Relaxed structures from a DFT study of interstitial C at the Si core of the basal 90° Shockley partial in SiC (P63mc)

They can include metastable forms and reference structures, such as a clean host or a free molecule. Learned potentials proposed many of the starting structures, and made any amorphous part.

The defect in the dipole's cell (C449Si448, charge +1, net moment 1 μB), relaxed in r2SCAN:
897
Lattice="19.5304 -20.1947 -1.4829 17.7455 20.1947 1.5496 0 0 12.3107" pbc="T T T"
C 7.013 -2.978 -0.083
Si 5.335 -2.253 -0.1
C 19.104 -17.971 -0.021
Si 20.904 -17.345 -0.026
C 20.983 -15.451 -0.005
C 15.687 -15.426 -0.002
Si 17.463 -14.801 0.001
Si 22.777 -14.827 0
C 17.498 -12.909 0.018
C 22.814 -12.921 0.024
Si 15.736 -12.275 0.02
Si 21.042 -12.286 0.023
Si 26.389 -12.317 0.047
C 10.428 -10.411 0.024
C 15.735 -10.397 0.036
C 21.052 -10.391 0.04
Si 13.963 -9.777 0.035
Si 19.272 -9.76 0.041
Si 24.619 -9.75 0.048
C 8.648 -7.949 0.005
Si 10.421 -7.354 0.037
C 31.818 -5.323 0.042
Si 6.936 -4.851 -0.032
C 33.745 -2.818 0.012
C 28.174 -2.607 0.035
Si 31.981 -2.163 0.01
C 26.399 -10.398 0.052
C 13.941 -7.9 0.051
C 19.251 -7.863 0.058
C 24.616 -7.831 0.06
C 29.976 -7.831 0.059
Si 15.697 -7.258 0.059
Si 21.023 -7.231 0.061
Si 26.4 -7.182 0.063
C 10.413 -5.507 0.061
C 15.645 -5.375 0.081
C 20.97 -5.338 0.078
C 26.385 -5.257 0.074
Si 12.14 -4.818 0.083
Si 17.392 -4.728 0.083
Si 22.738 -4.694 0.08
Si 28.182 -4.588 0.052
C 12.085 -2.934 0.129
C 17.278 -2.836 0.103
C 22.625 -2.798 0.095
Si 15.481 -2.219 0.117
Si 20.793 -2.187 0.096
Si 26.224 -2.079 0.113
C 15.254 -0.334 0.143
C 20.579 -0.303 0.1
Si 18.767 0.323 0.106
Si 10.321 -2.407 0.155
C 25.832 -0.222 0.24
Si 13.426 0.278 0.193
Si 24.04 0.373 0.153
C 9.897 -0.574 0.451
C 8.31 -0.558 1.101
Si 7.892 -2.39 1.442
C 2.933 -0.318 1.421
C 29.629 -0.195 1.397
Si 4.761 0.293 1.37
C 4.938 2.184 1.434
Si 6.778 2.767 1.44
Si 18.247 -17.333 1.52
C 23.656 -15.471 1.535
C 18.327 -15.442 1.536
Si 14.83 -14.777 1.539
Si 20.111 -14.812 1.538
Si 7.767 -7.347 1.538
C 7.78 -5.493 1.521
C 4.439 -2.875 1.451
Si 2.717 -2.214 1.457
Si 34.678 -2.19 1.545
Si 29.211 -2.056 1.542
C 34.887 -0.295 1.522
Si 36.691 0.332 1.52
Si 31.419 0.384 1.483
C 31.585 2.272 1.527
Si 33.363 2.882 1.534
Si 28.152 3.034 1.545
C 6.819 4.676 1.495
Si 10.431 10.432 1.547
C 15.802 12.307 1.536
C 21.1 12.285 1.535
Si 17.586 12.93 1.531
Si 22.871 12.89 1.535
Si 12.246 12.966 1.537
C 17.647 14.823 1.513
C 22.91 14.765 1.513
Si 14.107 15.477 1.515
Si 19.439 15.451 1.505
C 19.558 17.349 1.476
Si 17.817 17.994 1.482
C 14.854 -12.896 1.556
C 20.15 -12.913 1.558
C 25.488 -12.946 1.578
Si 13.091 -12.268 1.556
Si 18.383 -12.283 1.56
Si 23.712 -12.296 1.568
C 13.087 -10.404 1.57
C 18.388 -10.394 1.577
C 23.725 -10.389 1.583
Si 11.312 -9.803 1.567
Si 16.613 -9.764 1.578
Si 21.942 -9.755 1.583
Si 27.291 -9.751 1.594
C 11.302 -7.944 1.577
C 16.588 -7.875 1.595
C 21.928 -7.851 1.598
C 27.297 -7.82 1.599
Si 13.054 -7.297 1.592
Si 18.352 -7.243 1.6
Si 23.706 -7.211 1.601
Si 29.081 -7.178 1.595
C 13.02 -5.424 1.618
C 18.296 -5.355 1.618
C 23.665 -5.31 1.616
C 29.095 -5.239 1.589
Si 9.543 -4.916 1.601
Si 14.753 -4.752 1.625
Si 20.054 -4.714 1.62
Si 30.928 -4.667 1.577
Si 25.444 -4.65 1.62
C 19.935 -2.82 1.635
C 31.002 -2.762 1.555
C 25.347 -2.748 1.643
Si 18.124 -2.201 1.641
Si 23.478 -2.157 1.64
C 17.919 -0.316 1.649
Si 21.398 0.34 1.646
C 10.509 2.084 1.647
C 15.935 2.201 1.641
C 21.235 2.232 1.623
C 26.417 2.399 1.619
Si 12.303 2.768 1.644
Si 17.696 2.838 1.627
Si 22.966 2.885 1.616
C 12.236 4.671 1.602
C 17.612 4.726 1.602
C 22.912 4.767 1.593
C 28.172 4.878 1.551
Si 8.626 5.285 1.561
Si 14.019 5.33 1.599
Si 19.375 5.367 1.595
Si 24.649 5.449 1.579
Si 29.944 5.456 1.551
C 8.635 7.218 1.556
C 13.991 7.238 1.577
C 19.338 7.259 1.576
C 24.637 7.313 1.569
C 29.951 7.322 1.565
Si 12.204 7.86 1.57
Si 17.557 7.879 1.574
Si 22.863 7.902 1.572
Si 28.178 7.93 1.565
C 12.207 9.774 1.553
C 17.55 9.77 1.556
C 22.854 9.771 1.559
Si 15.777 10.404 1.553
Si 21.086 10.4 1.554
Si 26.396 10.385 1.564
C 9.559 -3.087 1.666
C 14.653 -2.859 1.655
Si 12.868 -2.26 1.677
C 23.19 -0.28 1.664
Si 16.104 0.309 1.67
C 12.578 -0.378 1.759
Si 26.596 0.55 1.824
Si 10.705 0.185 1.891
Si 7.494 0.207 2.749
C 5.621 -0.359 2.88
Si 28.803 0.541 2.867
Si 6.936 -4.851 3.046
C 7.013 -2.978 2.994
Si 5.335 -2.253 2.977
C 32.234 -0.267 3.031
Si 2.077 0.321 2.97
C 7.685 2.105 2.969
C 2.241 2.213 2.99
Si 4.057 2.826 2.982
Si 5.93 5.332 3.036
C 20.291 14.808 3.049
Si 22.072 15.423 3.043
Si 16.784 15.462 3.049
C 16.9 17.361 3.026
C 19.102 -17.971 3.056
Si 20.903 -17.346 3.051
C 20.982 -15.452 3.073
C 15.685 -15.428 3.075
Si 17.462 -14.802 3.077
Si 22.776 -14.827 3.077
C 17.497 -12.909 3.095
C 22.814 -12.922 3.102
Si 15.735 -12.276 3.097
Si 21.041 -12.287 3.101
Si 26.389 -12.316 3.124
C 10.427 -10.413 3.103
C 15.735 -10.398 3.113
C 21.052 -10.391 3.118
C 26.399 -10.397 3.129
Si 13.963 -9.778 3.113
Si 19.272 -9.76 3.119
Si 24.619 -9.749 3.126
C 8.648 -7.949 3.083
C 13.941 -7.9 3.129
C 19.251 -7.864 3.136
C 24.616 -7.831 3.138
C 29.975 -7.829 3.134
Si 10.42 -7.354 3.115
Si 15.697 -7.258 3.137
Si 21.022 -7.231 3.139
Si 26.399 -7.182 3.14
C 10.413 -5.507 3.139
C 31.816 -5.321 3.116
Si 28.177 -4.581 3.124
C 33.739 -2.815 3.087
C 28.166 -2.599 3.107
Si 31.973 -2.157 3.082
Si 34.038 0.347 3.053
C 34.205 2.237 3.068
C 28.99 2.394 3.063
Si 9.544 2.691 3.139
Si 30.758 2.942 3.067
Si 25.527 3.006 3.134
C 9.527 4.625 3.118
C 14.934 4.709 3.143
C 20.271 4.74 3.138
C 30.805 4.814 3.085
C 25.529 4.858 3.115
Si 11.319 5.294 3.131
Si 16.707 5.353 3.137
Si 22.022 5.388 3.131
Si 27.285 5.489 3.088
C 11.31 7.218 3.11
C 16.671 7.251 3.116
C 21.993 7.272 3.114
C 27.289 7.341 3.1
Si 9.53 7.862 3.095
Si 14.884 7.87 3.113
Si 20.216 7.886 3.113
Si 25.513 7.923 3.108
C 9.537 9.786 3.085
C 14.883 9.77 3.094
C 20.206 9.769 3.096
C 25.508 9.78 3.104
Si 13.106 10.411 3.09
Si 18.437 10.403 3.092
Si 23.735 10.391 3.096
C 13.129 12.324 3.076
C 18.458 12.299 3.073
C 23.739 12.262 3.079
Si 14.923 12.94 3.072
Si 20.235 12.919 3.07
C 14.98 14.837 3.056
C 15.646 -5.375 3.159
C 20.969 -5.338 3.156
C 26.384 -5.258 3.151
Si 12.14 -4.818 3.16
Si 17.393 -4.727 3.161
Si 22.736 -4.694 3.159
C 12.085 -2.934 3.207
C 17.279 -2.834 3.181
C 22.617 -2.799 3.177
Si 10.321 -2.407 3.233
Si 15.482 -2.219 3.195
Si 20.787 -2.185 3.176
Si 26.209 -2.076 3.183
C 15.256 -0.334 3.221
C 20.561 -0.302 3.185
Si 18.759 0.324 3.188
Si 23.986 0.376 3.208
C 13.244 2.17 3.195
C 18.597 2.216 3.169
C 23.839 2.269 3.157
Si 15.017 2.817 3.177
Si 20.345 2.855 3.16
C 25.76 -0.223 3.272
Si 13.427 0.278 3.271
C 9.898 -0.574 3.529
C 8.31 -0.558 4.179
Si 4.761 0.293 4.448
C 4.439 -2.875 4.529
Si 7.892 -2.391 4.52
Si 2.717 -2.214 4.535
C 2.933 -0.318 4.498
C 29.628 -0.215 4.453
C 4.938 2.184 4.511
Si 6.779 2.767 4.518
C 18.01 19.89 4.539
Si 18.246 -17.333 4.597
C 23.656 -15.471 4.612
C 18.325 -15.443 4.613
Si 14.829 -14.778 4.615
Si 20.11 -14.812 4.615
C 14.854 -12.897 4.633
C 20.15 -12.913 4.636
Si 13.09 -12.271 4.634
Si 18.383 -12.283 4.637
Si 23.712 -12.296 4.646
C 13.087 -10.406 4.649
Si 11.313 -9.804 4.645
Si 7.767 -7.348 4.616
C 7.781 -5.493 4.599
C 31.002 -2.766 4.63
Si 34.675 -2.19 4.62
Si 29.211 -2.068 4.62
C 34.878 -0.295 4.594
Si 36.687 0.332 4.595
Si 31.411 0.383 4.56
C 31.582 2.268 4.597
Si 33.36 2.88 4.606
Si 28.121 3.066 4.582
C 6.819 4.676 4.573
C 28.164 4.896 4.618
Si 8.626 5.285 4.639
Si 29.942 5.458 4.624
C 8.635 7.218 4.633
C 29.952 7.323 4.642
Si 12.203 7.861 4.647
Si 28.177 7.926 4.644
C 12.207 9.775 4.63
C 17.55 9.77 4.634
C 22.855 9.77 4.638
Si 10.43 10.433 4.624
Si 15.777 10.404 4.63
Si 21.087 10.399 4.632
Si 26.396 10.384 4.642
C 15.802 12.307 4.613
C 21.1 12.285 4.613
Si 17.586 12.93 4.609
Si 22.872 12.889 4.613
Si 12.245 12.968 4.612
C 17.647 14.823 4.59
C 22.91 14.765 4.591
Si 14.104 15.48 4.591
Si 19.438 15.451 4.583
C 19.558 17.349 4.554
Si 17.816 17.994 4.559
C 25.487 -12.946 4.655
C 18.388 -10.395 4.654
C 23.725 -10.389 4.661
Si 16.613 -9.765 4.655
Si 21.942 -9.755 4.66
Si 27.291 -9.751 4.672
C 11.302 -7.944 4.655
C 16.589 -7.876 4.673
C 21.929 -7.85 4.675
C 27.297 -7.82 4.677
Si 13.054 -7.297 4.67
Si 18.352 -7.243 4.677
Si 23.707 -7.211 4.679
Si 29.081 -7.178 4.671
C 13.02 -5.424 4.695
C 18.296 -5.355 4.696
C 23.666 -5.309 4.694
C 29.095 -5.24 4.663
Si 9.543 -4.916 4.679
Si 14.753 -4.752 4.703
Si 20.054 -4.713 4.699
Si 30.929 -4.67 4.652
Si 25.445 -4.649 4.695
C 9.559 -3.087 4.743
C 14.653 -2.859 4.732
C 19.936 -2.819 4.717
C 25.348 -2.747 4.718
Si 18.124 -2.201 4.721
Si 23.475 -2.153 4.718
C 17.919 -0.315 4.734
C 23.177 -0.276 4.743
Si 21.391 0.341 4.727
C 10.509 2.084 4.725
C 15.935 2.201 4.72
C 21.235 2.232 4.703
C 26.37 2.453 4.669
Si 12.303 2.768 4.722
Si 17.696 2.838 4.707
Si 22.967 2.887 4.696
C 12.236 4.671 4.679
C 17.612 4.726 4.681
C 22.914 4.768 4.674
Si 14.019 5.33 4.677
Si 19.375 5.367 4.675
Si 24.654 5.443 4.663
C 13.991 7.238 4.654
C 19.338 7.259 4.655
C 24.64 7.309 4.652
Si 17.557 7.879 4.652
Si 22.864 7.9 4.652
Si 12.868 -2.26 4.755
C 12.578 -0.378 4.837
Si 16.104 0.309 4.751
Si 26.481 0.596 4.776
Si 10.705 0.185 4.968
Si 28.591 0.657 5.644
Si 7.494 0.207 5.827
C 5.621 -0.359 5.957
Si 2.076 0.321 6.046
C 7.685 2.105 6.047
C 19.102 -17.971 6.133
Si 20.903 -17.346 6.128
Si 6.936 -4.851 6.123
C 7.013 -2.978 6.072
Si 5.335 -2.253 6.055
C 32.231 -0.27 6.106
Si 34.042 0.346 6.13
C 2.241 2.212 6.067
C 34.2 2.236 6.145
C 28.986 2.417 6.091
Si 4.057 2.826 6.059
Si 30.756 2.942 6.124
Si 5.93 5.332 6.113
Si 14.923 12.94 6.149
Si 20.235 12.919 6.148
C 14.979 14.838 6.132
C 20.291 14.808 6.126
Si 22.072 15.423 6.121
Si 16.783 15.462 6.126
C 16.898 17.361 6.103
C 20.982 -15.452 6.15
C 15.684 -15.427 6.152
Si 17.463 -14.801 6.155
Si 22.776 -14.827 6.155
C 17.497 -12.909 6.173
C 22.814 -12.922 6.179
Si 15.735 -12.276 6.174
Si 21.042 -12.286 6.178
Si 26.389 -12.317 6.202
C 10.429 -10.415 6.181
C 15.735 -10.398 6.191
C 21.052 -10.391 6.195
C 26.399 -10.397 6.207
Si 13.963 -9.778 6.19
Si 19.273 -9.76 6.196
Si 24.619 -9.749 6.203
C 8.649 -7.95 6.16
C 13.942 -7.901 6.207
C 19.252 -7.863 6.213
C 24.617 -7.83 6.215
C 29.975 -7.83 6.21
Si 10.421 -7.355 6.193
Si 15.697 -7.258 6.215
Si 21.023 -7.23 6.217
Si 26.4 -7.181 6.218
C 10.413 -5.507 6.217
C 15.645 -5.375 6.237
C 20.971 -5.337 6.234
C 26.387 -5.254 6.228
C 31.818 -5.328 6.19
Si 12.14 -4.818 6.238
Si 17.393 -4.727 6.239
Si 22.739 -4.692 6.238
Si 28.185 -4.589 6.201
C 33.74 -2.816 6.164
C 28.188 -2.602 6.193
Si 31.973 -2.164 6.156
Si 26.22 -2.068 6.248
C 18.601 2.216 6.25
C 23.847 2.269 6.24
Si 9.544 2.691 6.216
Si 20.349 2.854 6.242
Si 25.543 2.991 6.224
C 9.527 4.625 6.196
C 14.934 4.709 6.221
C 20.272 4.739 6.218
C 25.537 4.844 6.209
C 30.804 4.811 6.159
Si 11.319 5.294 6.209
Si 16.707 5.353 6.215
Si 22.024 5.387 6.212
Si 27.294 5.471 6.178
C 11.31 7.218 6.188
C 16.67 7.251 6.194
C 21.994 7.271 6.194
C 27.293 7.328 6.185
Si 9.53 7.862 6.173
Si 14.884 7.87 6.19
Si 20.217 7.886 6.191
Si 25.516 7.918 6.19
C 9.537 9.786 6.162
C 14.883 9.77 6.172
C 20.207 9.768 6.174
C 25.511 9.776 6.182
Si 13.106 10.411 6.166
Si 18.438 10.403 6.17
Si 23.736 10.389 6.174
C 13.129 12.323 6.152
C 18.459 12.299 6.151
C 23.74 12.261 6.157
C 12.085 -2.934 6.284
C 17.278 -2.835 6.26
C 22.625 -2.795 6.261
Si 10.321 -2.407 6.31
Si 15.481 -2.219 6.273
Si 20.792 -2.185 6.258
C 15.255 -0.334 6.3
C 20.575 -0.301 6.276
C 25.768 -0.208 6.308
Si 13.426 0.278 6.349
Si 18.765 0.324 6.272
Si 23.997 0.379 6.279
C 13.244 2.17 6.273
Si 15.017 2.817 6.255
C 9.898 -0.574 6.607
C 8.31 -0.558 7.257
C 28.339 0.098 7.376
Si 4.761 0.293 7.525
C 4.439 -2.875 7.606
Si 7.892 -2.39 7.598
Si 2.716 -2.214 7.612
C 2.932 -0.318 7.575
Si 31.442 0.395 7.632
C 4.938 2.184 7.589
Si 6.778 2.767 7.595
C 19.557 17.349 7.631
Si 17.815 17.994 7.636
C 18.008 19.89 7.614
Si 18.247 -17.333 7.674
C 23.656 -15.471 7.69
C 18.326 -15.442 7.691
Si 14.835 -14.776 7.695
Si 20.111 -14.812 7.693
C 14.854 -12.897 7.711
C 20.15 -12.913 7.713
C 25.488 -12.946 7.733
Si 13.09 -12.271 7.712
Si 18.383 -12.282 7.715
Si 23.712 -12.296 7.723
C 13.087 -10.407 7.725
C 18.388 -10.394 7.732
C 23.725 -10.389 7.738
Si 11.313 -9.804 7.722
Si 16.614 -9.765 7.733
Si 21.943 -9.754 7.738
Si 27.291 -9.752 7.749
C 11.303 -7.944 7.732
Si 7.767 -7.348 7.693
Si 13.054 -7.297 7.747
Si 29.082 -7.183 7.749
C 7.781 -5.493 7.677
C 29.099 -5.245 7.744
Si 30.939 -4.688 7.731
C 31.025 -2.79 7.711
Si 34.677 -2.191 7.697
C 34.883 -0.295 7.67
Si 36.69 0.332 7.672
C 31.568 2.278 7.674
Si 33.361 2.884 7.683
Si 28.16 2.995 7.675
C 6.819 4.676 7.651
C 28.178 4.845 7.707
Si 8.626 5.285 7.717
Si 24.657 5.439 7.746
Si 29.944 5.447 7.702
C 8.635 7.218 7.711
C 13.991 7.238 7.732
C 19.338 7.259 7.733
C 24.64 7.305 7.732
C 29.951 7.314 7.721
Si 12.203 7.861 7.725
Si 17.557 7.879 7.73
Si 22.865 7.899 7.73
Si 28.179 7.925 7.722
C 12.207 9.775 7.708
C 17.55 9.77 7.712
C 22.856 9.769 7.715
Si 10.43 10.432 7.701
Si 15.777 10.405 7.708
Si 21.088 10.399 7.71
Si 26.397 10.384 7.72
C 15.801 12.307 7.69
C 21.1 12.284 7.691
Si 17.586 12.93 7.686
Si 22.872 12.889 7.691
Si 12.246 12.963 7.688
C 17.647 14.823 7.667
C 22.91 14.765 7.668
Si 14.105 15.478 7.668
Si 19.438 15.451 7.661
C 16.589 -7.876 7.75
C 21.93 -7.849 7.753
C 27.297 -7.821 7.754
Si 18.353 -7.243 7.755
Si 23.709 -7.209 7.757
C 13.02 -5.424 7.773
C 18.296 -5.355 7.774
C 23.672 -5.305 7.772
Si 9.543 -4.916 7.757
Si 14.753 -4.752 7.78
Si 20.054 -4.714 7.776
Si 25.453 -4.643 7.774
C 9.559 -3.087 7.821
C 14.652 -2.86 7.81
C 19.935 -2.821 7.794
C 25.37 -2.731 7.801
Si 12.868 -2.26 7.833
Si 18.124 -2.202 7.799
Si 23.493 -2.154 7.801
Si 29.224 -2.153 7.75
C 17.919 -0.317 7.812
C 23.238 -0.274 7.84
C 29.696 -0.299 7.821
Si 16.104 0.309 7.829
Si 21.42 0.342 7.817
Si 26.587 0.511 7.811
C 10.509 2.084 7.803
C 15.936 2.201 7.798
C 21.246 2.231 7.785
C 26.433 2.366 7.753
Si 12.302 2.768 7.8
Si 17.697 2.838 7.785
Si 22.978 2.884 7.779
C 12.236 4.671 7.757
C 17.612 4.726 7.759
C 22.918 4.765 7.755
Si 14.019 5.33 7.754
Si 19.375 5.367 7.753
C 12.577 -0.378 7.915
Si 10.705 0.185 8.046
Si 7.493 0.207 8.904
C 5.621 -0.359 9.035
C 7.013 -2.978 9.15
Si 5.335 -2.253 9.132
Si 2.077 0.321 9.123
C 7.685 2.105 9.124
C 2.241 2.213 9.145
Si 4.057 2.826 9.136
C 19.103 -17.971 9.211
Si 20.903 -17.345 9.206
C 20.983 -15.451 9.228
C 15.688 -15.425 9.231
Si 17.465 -14.8 9.234
Si 22.777 -14.827 9.232
C 8.648 -7.949 9.238
Si 6.936 -4.851 9.201
C 33.746 -2.817 9.245
Si 31.983 -2.164 9.24
C 32.25 -0.267 9.183
Si 34.053 0.345 9.209
C 34.202 2.237 9.221
C 28.998 2.381 9.238
Si 30.785 2.953 9.231
C 30.807 4.813 9.243
Si 5.93 5.331 9.191
Si 27.3 5.466 9.25
C 9.537 9.786 9.24
C 14.883 9.77 9.249
Si 13.106 10.411 9.244
Si 18.438 10.403 9.247
C 13.129 12.323 9.23
C 18.458 12.299 9.228
C 23.74 12.261 9.235
Si 14.923 12.939 9.226
Si 20.235 12.919 9.225
C 14.979 14.837 9.21
C 20.291 14.807 9.204
Si 22.072 15.423 9.199
Si 16.783 15.462 9.203
C 16.899 17.361 9.181
C 17.498 -12.908 9.251
C 22.814 -12.921 9.257
Si 15.736 -12.275 9.253
Si 21.042 -12.286 9.256
Si 26.389 -12.317 9.279
C 10.428 -10.414 9.257
C 15.735 -10.397 9.268
C 21.052 -10.39 9.273
C 26.399 -10.398 9.285
Si 13.963 -9.778 9.268
Si 19.273 -9.76 9.274
Si 24.619 -9.75 9.281
C 13.941 -7.901 9.284
C 19.252 -7.863 9.291
C 24.616 -7.831 9.293
C 29.975 -7.831 9.29
Si 10.421 -7.354 9.27
Si 15.697 -7.259 9.292
Si 21.023 -7.231 9.294
Si 26.399 -7.185 9.296
C 10.413 -5.507 9.294
C 15.645 -5.376 9.314
C 20.971 -5.338 9.311
C 26.387 -5.261 9.307
C 31.821 -5.329 9.274
Si 12.14 -4.818 9.316
Si 17.392 -4.728 9.317
Si 22.74 -4.693 9.315
Si 28.186 -4.607 9.292
C 17.277 -2.836 9.336
C 22.627 -2.798 9.334
C 28.188 -2.642 9.287
Si 20.794 -2.189 9.333
Si 26.267 -2.088 9.341
C 20.581 -0.305 9.347
Si 18.768 0.323 9.346
Si 29.103 0.574 9.258
C 18.603 2.215 9.326
C 23.877 2.265 9.319
Si 9.544 2.691 9.294
Si 15.016 2.817 9.332
Si 20.352 2.854 9.319
Si 25.578 2.966 9.306
C 9.527 4.625 9.273
C 14.933 4.709 9.299
C 20.273 4.739 9.295
C 25.549 4.826 9.278
Si 11.319 5.294 9.287
Si 16.706 5.353 9.293
Si 22.025 5.386 9.289
C 11.31 7.218 9.265
C 16.67 7.251 9.272
C 21.993 7.27 9.271
C 27.295 7.324 9.257
Si 9.53 7.862 9.251
Si 14.883 7.87 9.268
Si 20.216 7.886 9.268
Si 25.518 7.917 9.265
C 20.207 9.768 9.252
C 25.512 9.775 9.26
Si 23.737 10.389 9.252
C 12.085 -2.934 9.362
Si 10.321 -2.407 9.388
Si 15.48 -2.219 9.35
C 15.253 -0.335 9.377
C 26.003 -0.197 9.431
Si 13.425 0.278 9.426
Si 24.094 0.387 9.374
C 13.243 2.17 9.35
C 9.897 -0.574 9.684
C 8.31 -0.558 10.334
Si 4.761 0.293 10.603
C 4.439 -2.875 10.684
Si 7.892 -2.391 10.675
Si 2.716 -2.214 10.69
C 2.932 -0.318 10.653
Si 31.475 0.38 10.74
C 4.938 2.184 10.667
Si 6.778 2.767 10.673
C 6.819 4.676 10.728
C 17.647 14.823 10.745
C 22.91 14.765 10.746
Si 14.108 15.477 10.748
Si 19.438 15.451 10.738
C 19.557 17.349 10.709
Si 17.816 17.994 10.714
C 18.009 19.89 10.691
Si 18.25 -17.332 10.754
C 23.656 -15.471 10.767
C 18.328 -15.442 10.769
Si 14.835 -14.774 10.774
Si 20.112 -14.812 10.771
C 14.856 -12.894 10.789
C 20.151 -12.913 10.791
C 25.488 -12.946 10.811
Si 13.091 -12.268 10.791
Si 18.383 -12.282 10.793
Si 23.712 -12.296 10.801
C 13.087 -10.405 10.803
C 18.388 -10.394 10.809
C 23.725 -10.39 10.816
Si 11.313 -9.803 10.799
Si 16.614 -9.765 10.811
Si 21.943 -9.755 10.816
Si 27.291 -9.752 10.827
C 11.302 -7.943 10.809
C 16.589 -7.876 10.828
C 21.93 -7.85 10.831
C 27.297 -7.822 10.833
Si 7.767 -7.347 10.77
Si 13.054 -7.297 10.825
Si 18.352 -7.243 10.833
Si 23.708 -7.211 10.835
Si 29.083 -7.184 10.831
C 7.78 -5.493 10.754
C 23.67 -5.308 10.849
C 29.1 -5.249 10.827
Si 9.543 -4.916 10.834
Si 30.934 -4.676 10.811
C 31.013 -2.771 10.79
Si 34.68 -2.19 10.778
Si 29.224 -2.091 10.799
C 34.888 -0.294 10.751
C 29.672 -0.225 10.755
Si 36.692 0.332 10.751
C 31.591 2.271 10.764
Si 33.371 2.884 10.767
Si 28.158 3.036 10.801
C 12.236 4.671 10.835
C 17.611 4.726 10.835
C 22.92 4.762 10.828
C 28.178 4.873 10.784
Si 8.626 5.285 10.794
Si 14.019 5.33 10.832
Si 19.374 5.367 10.829
Si 24.661 5.433 10.816
Si 29.948 5.457 10.788
C 8.636 7.218 10.789
C 13.991 7.238 10.81
C 19.337 7.259 10.81
C 24.642 7.302 10.804
C 29.953 7.321 10.799
Si 12.204 7.86 10.802
Si 17.556 7.879 10.807
Si 22.866 7.898 10.805
Si 28.178 7.925 10.798
C 12.207 9.775 10.786
C 17.55 9.77 10.789
C 22.856 9.768 10.793
Si 10.431 10.431 10.779
Si 15.776 10.404 10.785
Si 21.088 10.398 10.787
Si 26.397 10.385 10.797
C 15.801 12.307 10.768
C 21.1 12.284 10.768
Si 17.586 12.93 10.764
Si 22.872 12.889 10.768
Si 12.246 12.962 10.769
C 13.02 -5.424 10.85
C 18.296 -5.356 10.851
Si 14.753 -4.752 10.858
Si 20.054 -4.715 10.853
Si 25.45 -4.647 10.851
C 9.559 -3.086 10.899
C 14.652 -2.86 10.888
C 19.935 -2.822 10.869
C 25.366 -2.738 10.871
Si 12.867 -2.26 10.91
Si 18.124 -2.202 10.875
Si 23.497 -2.159 10.872
C 17.918 -0.317 10.885
C 23.259 -0.276 10.894
Si 16.103 0.308 10.904
Si 21.43 0.341 10.877
C 10.509 2.084 10.88
C 15.935 2.201 10.874
C 21.251 2.23 10.857
C 26.431 2.396 10.861
Si 12.302 2.768 10.877
Si 17.696 2.838 10.86
Si 22.985 2.881 10.855
C 12.576 -0.378 10.992
Si 10.704 0.185 11.123
Si 26.657 0.561 11.091
Si 7.493 0.207 11.982
C 5.621 -0.359 12.113
Si 2.077 0.321 12.202
Si 28.826 0.565 12.177
C 7.685 2.105 12.202
C 2.241 2.213 12.223
Si 4.057 2.826 12.214
C 32.263 -0.273 12.278
Si 34.058 0.347 12.292
C 34.208 2.237 12.304
C 29.01 2.409 12.312
Si 30.772 2.95 12.311
C 30.812 4.818 12.32
Si 5.93 5.331 12.269
Si 27.293 5.476 12.331
C 11.31 7.218 12.343
C 16.67 7.251 12.349
C 21.993 7.271 12.346
C 27.292 7.332 12.335
Si 9.53 7.862 12.328
Si 14.884 7.87 12.346
Si 20.216 7.886 12.345
Si 25.516 7.92 12.34
C 9.537 9.786 12.318
C 14.883 9.77 12.327
C 20.207 9.769 12.329
C 25.51 9.778 12.336
Si 13.106 10.411 12.323
Si 18.437 10.403 12.325
Si 23.736 10.39 12.329
C 13.129 12.323 12.31
C 18.458 12.299 12.306
C 23.739 12.262 12.312
Si 14.923 12.939 12.305
Si 20.235 12.919 12.303
C 14.981 14.836 12.289
C 20.291 14.808 12.281
Si 22.072 15.423 12.276
Si 16.784 15.462 12.282
C 16.901 17.361 12.259
C 13.244 2.17 12.428
C 18.601 2.215 12.4
C 23.86 2.263 12.4
Si 9.544 2.691 12.372
Si 15.016 2.817 12.409
Si 20.349 2.853 12.391
Si 25.557 2.981 12.392
C 9.527 4.625 12.351
C 14.934 4.709 12.376
C 20.271 4.739 12.369
C 25.54 4.839 12.359
Si 11.319 5.294 12.364
Si 16.706 5.353 12.37
Si 22.023 5.387 12.363
C 18.01 19.891 13.771
